Calculated properties

Formula; Space group; System; Method; Remark; Result
WMoN2; Imm2; (100) surface, 7.2 Å film; DFT-r2SCAN; -; WF 4.48 eV
CoPdAs; Pnma, No. 62; (0 1 0) slab, 5.5 Å film; DFT-PBE; -; γ_surf 1.33 J m-2
body-centered cubic Mo; -; (1 1 1) slab, 6.3 Å film; DFT-PBE; -; mean density of states in a window of roughly ±0.2 eV centred on EF 1.066 states/eV per atom
Nb2WMo; P2/m; Sc substituting for Nb, 25% Sc; AM05; -; mean density of states in a window of roughly ±0.4 eV centred on EF 0.951 states/eV per atom
In₂Ga₆Te₃Se₅; P3m1, No. 156; Ga-site Sn (Sn_Ga) (site 1 of 6), 16.7% Sn; PBE+D3(BJ); -; "⟨dNN⟩ (dopant site, 4-fold coordination) 2.934 Å; change in cell volume per atom -0.374 %"
CoNiAl₂; P2₁, No. 4; -; MACE-MPA-0 (machine-learned potential); without LO-TO splitting; highest-frequency Γ mode without LO–TO splitting 364 1/cm
MoAs; P6₃/mmc, No. 194; (112̄0) slab, 5.0 Å film; DFT-PBEsol; -; "mean nearest-neighbour (NN) spacing 2.449 Å; film thickness t from the outermost nuclear positions 3.962 Å; minimum atomic pair distance r_min 2.342 Å"
PbBi; -; (010) slab, about 13 Å thick (on the ordered crystal's own axes); DFT-PBE; -; mean density of states in a window of roughly ±0.2 eV centred on EF 0.516 states/eV per atom
Ir₂RuFe₆Ni₃; Cmmm, No. 65; -; SevenNet-l3i5 (machine-learned potential); -; atomic volume 12.3 Å³/atom
VMn₂AlO₆; R3, No. 146; -; DFT-PBE; not the ground state; "maximum phonon frequency at Γ (simulation cell) 632.6 1/cm; maximum site-projected spin moment 3.713 μB"
TaNb₅AsP₅; Cm, No. 8; neutral vacancy on the P sublattice (V_P) (site 1 of 5), 36-atom cell; optB88-vdW; -; calculated electronic gap between occupied and empty levels 0.000 eV
Fe₂PBr; P4mm, No. 99; -; DFT (LDA); doubtful: it includes the strain energy of another functional's geometry; formation energy from the elements -0.10 eV per atom